First-principles data

## tetragonal P42/nmc HfO$_2$ with Fe substituting 12.5% of the cation sites and charge-compensating vacancies on 3.12% of the O sites, zero external stress, random alloy modelled by one Hf$_{28}$Fe$_4$O$_{62}$ SQS
PBEsol results
remark: the same calculation in r2SCAN+rVV10 missed its lab check; the tetragonal cell is distorted, and is tetragonal only on average
energy relative to the polar orthorhombic Pca2_1 phase: -18.8 meV per formula unit

## tetragonal ZrO$_2$ (P42/nmc) with cation sites 6.25% occupied by Al and O sites 1.56% vacant for compensation and 3.12% vacant uncompensated, zero external stress, random alloy modelled by one Zr$_{30}$Al$_2$O$_{61}$ SQS
LDA results
remark: the same calculation in r2SCAN+rVV10 missed its lab check
energy relative to the polar orthorhombic Pca2_1 phase: -1.8 meV per formula unit

## (Gd, Nb) co-doped monoclinic ZrO$_2$ (P21/c) with 6.25% Gd and 6.25% Nb on the cation sites, zero external stress, random alloy modelled by one Zr$_{28}$Gd$_2$Nb$_2$O$_{64}$ SQS
HSE06 on r²SCAN+rVV10 geometries results
remark: not checked against measurements
energy relative to the polar orthorhombic Pca2_1 phase: -51.0 meV per formula unit

## Hf$_{0.5}$Zr$_{0.5}$O$_2$:V,N (P21/c monoclinic) with 6.25% cation-site V and 3.12% anion-site N, zero external stress, random alloy modelled by one Hf$_{15}$Zr$_{15}$V$_2$O$_{62}$N$_2$ SQS
r²SCAN+rVV10 results
remark: not checked against measurements
energy relative to the polar orthorhombic Pca2_1 phase: -41.8 meV per formula unit

## antipolar orthorhombic (Pbca) ZrO2 with Ge on 6.25% of the cation sites, with the dopants filling adjacent cation planes in turn, normal to the polar phase's c axis, supercell of Zr$_{30}$Ge$_2$O$_{64}$, σ$_{ij}$ = 0 for all components
r2SCAN results
remark: not checked against measurements
energy relative to the polar orthorhombic Pca2_1 phase: 31.3 meV per formula unit

## P21/c monoclinic phase of ZrO$_2$ with Cd dopants at 6.25% of cation sites and charge-neutralizing O vacancies at 3.12% of sites, zero external stress, random alloy modelled by one Zr$_{30}$Cd$_2$O$_{62}$ SQS
HSE06 on r²SCAN+rVV10 geometries results
remark: not checked against measurements
energy relative to the polar orthorhombic Pca2_1 phase: -55.8 meV per formula unit

## tetragonal (P42/nmc) HfO$_2$ co-doped with Gd on 12.5% and Ti on 6.25% of the cation sites, with compensating vacancies on 3.12% of the O sites, zero external stress, random alloy modelled by one Hf$_{26}$Gd$_4$Ti$_2$O$_{62}$ SQS
HSE06 on r²SCAN+rVV10 geometries results
remark: the same calculation in r2SCAN+rVV10 missed its lab check; the polar phase is strongly distorted; the tetragonal cell is distorted, and is tetragonal only on average; nearer to cubic than to tetragonal
energy relative to the polar orthorhombic Pca2_1 phase: -31.9 meV per formula unit

## In/Ta-codoped ZrO$_2$ in the antipolar Pbca phase, 6.25 cation% In and 6.25 cation% Ta, zero external stress, random alloy modelled by one Zr$_{28}$In$_2$Ta$_2$O$_{64}$ SQS
r2SCAN results
remark: not checked against measurements
energy relative to the polar orthorhombic Pca2_1 phase: -8.1 meV per formula unit